Simulation summary

crystal & symmetry & case & functional & remark & result \\
\hline
HfNbMnCo & #216 & - & PBEsol+DMFT & - & largest lasting moment of a d shell in the paramagnet 0.633 μB; largest instantaneous moment of a d shell 1.826 μB \\
Zr$_2$AuB$_2$(110) surface & #65 & 9.1 Å film & PBEsol & - & surface energy 2.76 J/m² \\
Mn$_2$Au$_3$Al & #99 & - & MS-PBEl & - & calculated band gap 0.00 eV \\
ScPt2Ag & I4/mmm & Li substituting for Ag, 1 in 8 & r2SCAN & - & substitution energy -0.75 eV \\
Ta$_2$Pd$_{18}$In$_3$Ga & #139 & - & MACE-MPA-0 (machine-learned potential) & - & elastic constant C44 84.33 GPa; highest zone-centre vibration of the computed cell 215.4 cm⁻¹; energy of mixing from TaPd9Ga2 and TaPd9In2 in the I4/mmm structure 6.562 meV/atom; Poisson's ratio (Hill average) 0.318; longitudinal speed of sound in a polycrystal 4.640 km/s; transverse speed of sound in a polycrystal 2.397 km/s \\
BaSr2In3 & P4/mmm & - & r2SCAN & - & lattice constant a 4.119 Å; lattice constant c 12.42 Å; density 5.178 g/cm³; mean distance to the nearest neighbour 3.540 Å; shortest distance between two atoms 3.505 Å \\
LaPdGa & #187 & neutral Pd self-interstitial (Pd$_\text{i}$), 36-atom cell, from the pure elements & PET-OMat-S (machine-learned potential) & - & formation energy 0.15 eV \\
Pd5Zn & C2/m & - & r2SCAN & - & lattice constant a 4.766 Å; lattice constant b 8.243 Å; lattice constant c 4.759 Å; density 11.29 g/cm³; mean distance to the nearest neighbour 2.726 Å; mean distance from Zn to its 12 nearest neighbours 2.743 Å \\
CsAgBr2Cl & I4/mmm & - & HSE06 & - & calculated widest gap near the Fermi level 2.561 eV; calculated gap between filled and empty levels 0.000 eV \\
BaAu$_4$As$_2$ & - & thin (100)-oriented layer, about 12 Å thick (on the ordered crystal's own axes), with Cu for the outermost Au & BEEF-vdW & - & work function 4.64 eV \\
Li2YLuS4 & I-4m2 & - & PET-OMAD-S (machine-learned potential) & - & formation energy -1.82 eV per atom \\
CaAg$_2$Se$_2$(11-20) surface & #164 & 8.6 Å film & HSE06 & - & electron affinity 3.45 eV \\
ThPt2 & I4/mmm & (100) surface, 8.3 Å film & r2SCAN & - & mean distance to the nearest neighbour 2.843 Å; distance between the film's outermost nuclei 6.246 Å; shortest distance between two atoms 2.785 Å \\
RuSeTe & P213 & (001) surface, 12.3 Å film & HSE06 & - & mean distance to the nearest neighbour 2.500 Å; distance between the film's outermost nuclei 10.79 Å; shortest distance between two atoms 2.378 Å \\
Ge$_2$Bi$_2$Se$_5$ & #164 & - & GW (G0W0 from r2SCAN) & - & calculated band gap 0.61 eV \\
D019 Mn$_3$Ga & - & vanadium incorporated on the Ga sublattice, 1 in 6 & r2SCAN+rVV10 & not the ground state; doubtful & density of states within about 0.4 eV of the Fermi level 0.692 states/eV per atom; spin polarisation near the Fermi level -45.92 %; net spin moment of the cell 61.88 μB; largest spin moment on one atom 3.727 μB \\